At the r2SCAN+rVV10 level, the band of the Si-O stretch of OH bonded to Ru and Si (mixed with the bend of CH bonded to two C and Ru; one mode per cell) at the reacting site after the step O-H* + RuCp2 → O-Ru(C5H5)* + CpH on α-cristobalite SiO2(101) slab bearing 4.9 single silanols (≡Si-OH) per square nanometer of surface (1.6 nm² cell) (remark: such values missed their lab check in r2SCAN+rVV10; the product may have lower forms) shows a harmonic wavenumber of 864 cm-1. At the (RPA+rSE)@PBEsol//r2SCAN+rVV10 level, the reaction H2O(g) → O(surface) + H2(g) on initially bare GaAs(110), after adsorbing 17.7 O per nm² (1.35 nm² cell) (remark: r2SCAN+rVV10 missed its lab check on metals; a rebuilt layer, which a real surface needn't reach) shows a mean reaction energy (from zero up to this coverage) of -0.32 eV. According to r2SCAN meta-GGA, an O atom (bonded to 1 Ga and 2 Zn; 3.08 Å from the defect) at an O vacancy (charge 0; the missing O was bonded to 4 Zn; nearest metals Zn at 1.6 Å, Zn at 1.7 Å, Zn at 1.8 Å, Zn at 1.8 Å and Ga at 3.5 Å) in amorphous multicomponent oxide with In, Ga and Zn cations in a mole ratio of 1:1:4 (remark: such values missed their lab check; a learned potential made the glass) has a quadrupole coupling C_Q of ¹⁷O of 5.55 MHz and a field-gradient asymmetry η of 0.42. According to ωB97X-D3(BJ), the transition state of the gas-phase protolysis TaH3Cp2 + CH3C(O)OH → TaH2(CH3C(O)O)Cp2 + H2 (singlet path) has a magnitude of the imaginary frequency of 551 cm-1, a Ta-H distance (additional bond between the two reactants) of 2.44 Å, a Ta-H Mayer bond order (additional bond between the two reactants) of 0.20 and a total Hirshfeld charge on the first reactant's atoms of -0.02 e. According to HSE06 hybrid DFT, Au on Al's site in wurtzite AlN (P63mc) (charge +1, spin 3/2, about C3v symmetry, nucleus: Al with 4 N at 1.87 to 1.91 Å, 3.15 Å from the atom with the most spin, mean of 3 alike) has a quadrupole coupling eQVzz/h of ²⁷Al of 5.27 MHz, a field-gradient asymmetry η of 0.40, a net spin on the atom (in its Voronoi cell) of 0.004 electrons, a net s spin on the atom (in its PAW sphere) of -0.001 electrons, a net p spin on the atom (in its PAW sphere) of -0.001 electrons and a net d spin on the atom (in its PAW sphere) of 0.003 electrons. At the HISS level, interstitial Ta in α-Al2O3 (R-3c) (net spin 1 μB at charge +2 and 2 μB at charge +1) (remark: one charge is never the lowest (negative U); such values missed their lab check) shows a vertical emission energy if radiative (electron capture at charge +2) of 2.31 eV, a vertical photoionization energy (electron release from charge +1) of 4.63 eV, a vertical emission energy if radiative (hole capture at charge +1) of 4.82 eV and a vertical photoionization energy (hole release from charge +2) of 7.14 eV. According to r2SCAN on r2SCAN+rVV10 geometries, a C atom (in CHF2; bonded to H and 2 F, and to O of the surface) of reacted CF2 (turned into CHF2 (with H from the slab, on Hf and O)) on amorphous HfO2 with 6.7 OH groups/nm² (coverage 0.84 per nm²) (remark: one small patch, and a learned potential made the glass; other products may be lower) has a Bader charge of C (ground state) of 1.72 e, a Bader charge of C (with the core hole, counting its charge) of 0.66 e and an adsorbate's gain of Bader electrons with the core hole (which overstates the charge transfer) of 0.85. At the r2SCAN-D4//ωB97X-D3(BJ) level, the gas-phase reaction between Al(CH3)2Cl and atomic O yielding Al(CH2)(CH3)Cl and OH by abstraction shows a reaction enthalpy at 298 K of -38.0 kJ/mol. At the rev-vdW-DF2 level, the saddle-point configuration for an inward P hop at the (Ni,Si)-terminated NiSi(111) surface (axes b < a < c, 1.3 P atoms/nm², between its most stable site on the surface and that up to 2.15 Å deep) (remark: the saddle leads to a state with a displaced host atom) shows a height of P above the clean surface's top atoms of -1.66 Å, a distance from P to the nearest Si of 2.25 Å, a distance from P to the nearest Ni of 2.28 Å and a Bader charge of P of -0.95 e. At the RPBE//rev-vdW-DF2 level, (CH3)2NNH2 adsorbed on O-precovered Mo(110) with 10.7 O atoms per nm² (1.12 nm² cell) (remark: the same calculation in rev-vdW-DF2 missed its lab check on clean surfaces; the layer rearranges into a higher form than its reference, and a lower one may exist; the layer has a lower arrangement that the search missed) shows an adsorption energy (negative if bound) of -0.57 eV and a change in adsorption energy from the clean surface (positive if weaker) of 0.04 eV. According to DD-PBE0, F on O's site in amorphous Ga-Zn oxide (Ga:Zn = 2:1) (remark: a learned potential made the glass; not checked against measurements; a lower hop is often missed; one hop doesn't show how mobile it is) has a standard deviation over sites of the lowest single-hop barrier (charge +1, F moves to another place) of 0.37 eV. According to BEEF-vdW on rev-vdW-DF2 geometries, an ordered monolayer of the silanetriol C10H7F17O3Si (O-H* + R-Si(OH)3 → O-Si(OH)2R* + H2O, R = 1H,1H,2H,2H-perfluorodecyl) on hydroxylated wurtzite ZnO(0001), with 5.6 bridging OH per nm² (3.7 molecules per nm², 2 per cell) (remark: not checked against measurements; the polar slab has an unscreened field; the silanes aren't cross-linked; protons moved, so the layer isn't quite the equation's product; includes a rearrangement of the surface) has a reaction energy per molecule (from the uncoated surface and the gas, negative if favourable) of -1.84 eV. According to HSE06 hybrid DFT, hydrogen interstitial near the interface of nitrided SiO2 on polar 4H-SiC surfaces (4.7 Å into the 4H-SiC from interface 2, the C face, (000-1), of 4H-SiC against nitrided SiO2, bonded to 1 C at charge +1, bonded to 4 Si at charge -1) (remark: one site in one model; its depth differs with its charge) has a net spin moment (charge state -1) of 0.00 μB, a length of the H atom's shortest bond, to Si (charge state -1) of 1.792 Å and an intrinsic atomic orbital (IAO) charge of the H atom (charge state -1) of -0.31 e. According to DFT (PBEsol), polar orthorhombic (Pca21) Hf0.5Zr0.5O2 with Pr on 6.25% of the cation sites and compensating vacancies on 1.56% of the O sites (stress-free, one quasi-random Hf15Zr15Pr2O63 cell, lowest unconstrained path found for polarization reversal in 32 formula units) (remark: not checked against measurements) has a switching barrier of 42.9 meV per formula unit. According to RPBE//rev-vdW-DF2, O2(ad) → 2 O(ad) on the MeCp-precovered Ir(211) surface, 1.6 MeCp per nm² (1.82 nm² cell) (remark: not checked against measurements; an adsorbed state may be short-lived) has a reaction energy (each species adsorbed separately) of -2.54 eV. According to r2SCAN meta-GGA, the Ca-Ca pair (Ca(Y)–Ca(Y)) in cubic yttrium oxide (in its lowest form at each charge) (remark: the pair may not be bound; not checked against measurements) has a lowest principal value of the elastic dipole (positive if it expands the crystal) (charge -2, Fermi level at the valence band top) of 5.7 eV, a middle principal value of the elastic dipole (positive if it expands the crystal) (charge -2, Fermi level at the valence band top) of 5.8 eV and a highest principal value of the elastic dipole (positive if it expands the crystal) (charge -2, Fermi level at the valence band top) of 6.9 eV.